Within harmonic transition-state theory on r2SCAN+rVV10//rev-vdW-DF2, H abstraction from adsorbed AlH3(N(CH3)3) to give adsorbed AlH2(N(CH3)3) and adsorbed H on Mo(110) with 10.7 F nm⁻² preadsorbed (slab cell with a surface area of 1.12 nm²) (remark: the same calculation in rev-vdW-DF2 missed its lab check on clean surfaces' barriers; the layer has a lower arrangement that the search missed; the layer rearranges into a higher form than its reference, and a lower one may exist; may be too fast, as any rise to the separated fragments isn't counted) is found to have a log10 of the reactive sticking coefficient at 300 °C, neglecting site blocking by the layer of 0.0. Within harmonic transition-state theory on rev-vdW-DF2, the dissociation of adsorbed SiH3Cl into adsorbed SiH3 and adsorbed Cl on the Si-terminated (011) surface of MnP-type RhSi (b < a < c setting) precovered with 10.1 F per nm² (slab cell with a surface area of 1.58 nm²) (remark: this method missed its lab check on clean surfaces' barriers; the layer has a lower arrangement that the search missed; the barrier may be too high, as the path starts above the reactants' lowest state; the surface itself rearranges; counts from the reactant's rearranged layer; the top may be too high, as its layer is in a higher form than the reactant's; may include a further rebuilding of the surface; a lower path, on which other bonds change too, may exist; DFT didn't follow the whole path) is found to have a log10 of the reactive sticking coefficient at 300 °C, neglecting site blocking by the layer of -28.5. BH3* → BH2* + H* on Ru(0001) precovered with 6.9 Cl/nm² (slab cell with a surface area of 1.02 nm²) was studied in harmonic transition-state theory on r2SCAN+rVV10//rev-vdW-DF2 (remark: the same calculation in rev-vdW-DF2 missed its lab check on clean surfaces' barriers; the saddle has no imaginary mode on a rigid slab; any barrier to entering the layer is left out; the saddle is mainly another motion than the bond's breaking), where its log10 of the reactive sticking coefficient at 300 °C, neglecting site blocking by the layer equals 0.0. Within harmonic transition-state theory on RPBE//rev-vdW-DF2, the decomposition of WO2Cl2* to WO2Cl* + Cl* over silicon-terminated tetragonal WSi2(112) with preadsorbed hydrogen (7.2 atoms/nm²) (slab cell with a surface area of 1.24 nm²) (remark: the saddle has no imaginary mode on a rigid slab; the layer rearranges into a higher form than its reference, and a lower one may exist; may be too fast, as any rise to the separated fragments isn't counted) is found to have a log10 of the reactive sticking coefficient at 300 °C, neglecting site blocking by the layer of -1.5. Within harmonic transition-state theory on RPBE//rev-vdW-DF2, SiCl4* → SiCl3* + Cl* on Ni/Si-terminated NiSi(111) with 1.9 acac per nm² (1.54 nm² cell, acac: acetylacetonate) (remark: the barrier may be too low, as DFT didn't follow the whole path; may be too fast, as any rise to the separated fragments isn't counted) is found to have a log10 of the reactive sticking coefficient at 300 °C, neglecting site blocking by the layer of -12.4. SiH3N(CH3)2* → SiH2N(CH3)2* + H* on Si-terminated C54-TiSi2(111) with 10.3 Cl/nm² preadsorbed (slab cell with a surface area of 1.36 nm²) was studied in harmonic transition-state theory on rev-vdW-DF2 (remark: this method missed its lab check on clean surfaces' barriers; the layer has a lower arrangement that the search missed; the surface itself rearranges; counts from the reactant's rearranged layer; the top may be too high, as its layer is in a higher form than the reactant's; may include a further rebuilding of the surface; may be too fast, as any rise to the separated fragments isn't counted), where its log10 of the reactive sticking coefficient at 300 °C, neglecting site blocking by the layer equals -12.8. the reaction AlH3(N(CH3)3)* → AlH2(N(CH3)3)* + H* on Al-terminated Al3Ti(110) precovered with 3.6 N(CH3)2 per nm² (1.4 nm² cell) was studied in harmonic transition-state theory on optB88-vdW//rev-vdW-DF2 (remark: the same calculation in rev-vdW-DF2 missed its lab check on clean surfaces' barriers; the layer rearranges into a higher form than its reference, and a lower one may exist; any barrier to entering the layer is left out; may be too fast, as any rise to the separated fragments isn't counted), where its log10 of the reactive sticking coefficient at 300 °C, neglecting site blocking by the layer equals -3.2. the reaction Ru(C6H6)(chd)* → Ru(cyclo[CH2CHCHCHCHCH])(C6H6)* + H* on Al-terminated RuAl(100) precovered with 16.1 H per nm² (1.61 nm² cell, chd: 1,3-cyclohexadiene) was studied in harmonic transition-state theory on optB88-vdW//rev-vdW-DF2 (remark: the same calculation in rev-vdW-DF2 missed its lab check on clean surfaces' barriers; any barrier to entering the layer is left out; DFT didn't follow the whole path; may be too fast, as any rise to the separated fragments isn't counted), where its log10 of the reactive sticking coefficient at 300 °C, neglecting site blocking by the layer equals -5.3. the decomposition of MoF6* to MoF5* + F* over silicon-terminated tetragonal MoSi2(112) with preadsorbed iodine (4.8 atoms/nm²) (slab cell with a surface area of 1.24 nm²) was studied in harmonic transition-state theory on r2SCAN+rVV10//rev-vdW-DF2 (remark: the same calculation in rev-vdW-DF2 missed its lab check on clean surfaces' barriers; the surface itself rearranges; the layer rearranges into a higher form than its reference, and a lower one may exist; any barrier to entering the layer is left out; may be too fast, as any rise to the separated fragments isn't counted), where its log10 of the reactive sticking coefficient at 300 °C, neglecting site blocking by the layer equals 0.0. Within harmonic transition-state theory on rev-vdW-DF2, surface CoH(PF3)4 splitting into CoH(PF3)3 and PF3, all adsorbed, on Co/Si-terminated CoSi(100) precovered with 2.6 PF3 per nm² (slab cell with a surface area of 1.56 nm²) (remark: this method missed its lab check on clean surfaces' barriers; any barrier to entering the layer is left out; an earlier saddle may be higher; may be too fast, as any rise to the separated fragments isn't counted) is found to have a log10 of the reactive sticking coefficient at 300 °C, neglecting site blocking by the layer of -0.1. Within harmonic transition-state theory on optB88-vdW//rev-vdW-DF2, the step Ir(acac)(CO)2* → Ir(CH3C(O)CC(CH3)O)(CO)2* + H* on the (111) surface of iridium precovered with 11.2 Al atoms per square nanometre (1.61 nm² cell, acac: acetylacetonate) (remark: the same calculation in rev-vdW-DF2 missed its lab check on clean surfaces' barriers; the barrier may be far too high, as the path may not begin at the reactant's lowest pose; the surface itself rearranges; the search may have missed a lower arrangement of the layer; the barrier may be too low, as DFT didn't follow the whole path; may be too fast, as any rise to the separated fragments isn't counted) is found to have a base-10 logarithm of the reactive sticking coefficient at 300 °C of 0.0. the reaction H2O2* → 2 OH* on Rh(111) precovered with 1.3 hfac per nm² (1.57 nm² cell, hfac: hexafluoroacetylacetonate) was studied in harmonic transition-state theory on r2SCAN+rVV10//rev-vdW-DF2 (remark: the same calculation in rev-vdW-DF2 missed its lab check on clean surfaces' barriers; any barrier to entering the layer is left out; the saddle is mainly another motion than the bond's breaking; the slab's lower magnetic state isn't used), where its log10 of the reactive sticking coefficient at 300 °C, neglecting site blocking by the layer equals 0.0.